With ωB97M-V/SMD//B3LYP-D4, we obtain for the transition state in the aqueous cleavage of the Si-F bond of Si(SiH3)3-F (a cluster model of silicon after a halogen's etch) by water (helped by NH4⁺) (3 further explicit waters, etchant at 1 mol/L, direct path with no adduct; at this point: Si-O forms, Si-F breaks and 4 H transfers) a Wiberg bond order between the central Si and the leaving F of 0.21, a q_IAO(central Si) of 0.48 e, a partial charge on the leaving fluorine from intrinsic atomic orbital analysis of -0.65 e and a Si-O WBO (bond being formed) of 0.53.
Calculations on an In atom (neighbours O at 2.04, 2.06, 2.07 and 2.07 Å; nearest metal In at 3.42 Å; 2.53 Å from the defect) at an O vacancy (charge +1; the missing O was bonded to 2 In and 1 Ga; nearest metals Ga at 1.8 Å, In at 2.5 Å, In at 2.6 Å, Ga at 2.9 Å and In at 3.6 Å) in amorphous In-Ga mixed oxide with a molar In-to-Ga ratio of 3:1 with DFT (r2SCAN) (remark: a learned potential made the glass; it may ionize in a larger cell; this form is never the stable one in HSE06) yield a local s spin magnetization inside the PAW sphere of 0.004 electrons, an α minus β p-electron population in the atom's PAW sphere of 0.003 electrons and a d spin density integrated over the atom's PAW sphere of 0.004 electrons.
With transition-state theory on r²SCAN+rVV10, we obtain for the reaction O-H* + Ru(acac)2(CO)2 → O-Ru(acac)(CO)2* + Hacac (Ru(acac)2(CO)2 = bis(acetylacetonato)dicarbonylruthenium) at a full inhibitor layer of bis(dimethylamino)dimethylsilane (bound by SiMe2(NMe2)2 + H* → SiC4H12N* + C2H7N; 2.1 per nm²) on amorphous SiO2 with 4.1 OH/nm² (1.45 nm² cell, gas at 10 Pa) (remark: not checked against measurements; a structure isn't fully relaxed; from a constrained structure, not a true saddle; one patch of a glass that a learned potential made; the slab has a lower form; the top may be a constrained point on the way into the layer; with estimated vibrations) a log10 of the net rate per site in s⁻¹ at 150 °C, ignoring competing reactions of -23.5, a log10 of the net rate per site in s⁻¹ at 250 °C, ignoring competing reactions of -19.8 and a log10 of the net rate per site in s⁻¹ at 350 °C, ignoring competing reactions of -17.2.
With B3LYP-D4/C-PCM, we obtain for aqueous Ge(SiH3)(OH)2-SiH3 (before any attack on the bond shown by the dash) a Ge–Si distance to the leaving group of 2.409 Å.
With DFT (PBEsol), we obtain for rutile TiO2 codoped with 1 Ca_Ti and 2 F_O per 8 f.u. (lowest arrangement found, stress-free, space group P1, the ideal rutile cell's axes a ≤ b) (remark: not checked against measurements; the cell is polar, so this may be a frozen ferroelectric's response; undoped rutile TiO2 comes out much too soft; includes local shifts around the defects) a polarization P from ionic displacements and formal charges of 15.8 μC/cm².
Calculations on the recoil ejection of SiHCl2 from the surface of slab of Si(100)-(2×1) with each dimer atom capped by one H and HCl subsequently added at an areal density of 2.5 nm⁻² (kick along the outward normal to the group SiHCl2 as a whole, which has 1 Si-Si bond to the surface and whose Si lies 1.08 Å below the highest atom, 1.18 nm² cell at 0 K, one trajectory after a recoil of 4.356 eV) with r²SCAN molecular dynamics yield an out-of-plane translational kinetic energy of the SiHCl2 group at time 18.39 fs of 3.69 eV, an out-of-plane translational kinetic energy of the SiHCl2 group at time 38.19 fs of 2.70 eV, an out-of-plane translational kinetic energy of the SiHCl2 group at time 62.39 fs of 1.73 eV, an out-of-plane translational kinetic energy of the SiHCl2 group at time 95.39 fs of 0.84 eV and an out-of-plane translational kinetic energy of the SiHCl2 group at time 152.59 fs of 0.18 eV.
With rev-vdW-DF2, we obtain for the surface reaction cyclo[CH(SiH3)CHCHCHCH]* → (C5H5)* + SiH3* over the Si-terminated (111) plane of NiSi2 (remark: not checked against measurements) a reaction energy at infinite separation of the adsorbed species of -0.13 eV.
With RPBE on r²SCAN+rVV10 geometries, we obtain for 1T-HfSe2 monolayer, free-standing, with one top-side Se point vacancy and one Nb atom (remark: the same calculation in r2SCAN+rVV10 missed its lab check; may not be converged) a transition-state energy for penetration relative to the free atom of -2.35 eV.
With DD-RSH-CAM, we obtain for Cu_i in zinc-blende GaAs in F-43m (remark: a lower state may be missing; this method missed its lab check) a max. stable charge state q of 1 e and a lowest stable charge state of 0.00 e.
With ωB97X-D3(BJ), we obtain for the gas-phase ligand exchange Cu(iPr-amd) + SiH3N(CH3)2 → Cu(N(CH3)2) + SiH3N(C(CH3)(NCH(CH3)2))(CH(CH3)2) (iPr-amd: N,N'-diisopropylacetamidinate) an entropy of the singlet transition state for step 1 of 2 relative to the separated reactants at 298 K and 1 bar of -224.2 J/(mol K) and a zero-point part of the activation enthalpy with respect to the separated reactants in step 1 of the 2-step singlet mechanism of 10.9 kJ/mol.
Calculations on the aqueous wet-etch step in which two HF together break the Si-O bond of the SiO2 model Si(OSiH3)(OH)2-OSiH3 (3 further explicit waters, etchant at 1 mol/L, its parts already together, associative path) with ωB97M-V/C-PCM//B3LYP-D4 (remark: this method missed its lab check; in ωB97M-V/SMD it lies below a neighboring minimum, so is no barrier from that side) yield a G(TS2) − G(separated reactants) for H transfer at 25 °C of 44.2 kJ/mol.
Calculations on the band of the umbrella of CH3 bonded to Ru and Si (2 modes per cell) at the reacting site before the step Cl* + SiMe3* → SiMe3Cl (earlier: SiMe3Cl dissociates at its bond to Cl) on clean Ru(0001) (1.0 nm² cell) with rev-vdW-DF2 (remark: such values missed their lab check in r2SCAN+rVV10) yield an intensity-weighted mean harmonic frequency of 1272 cm-1.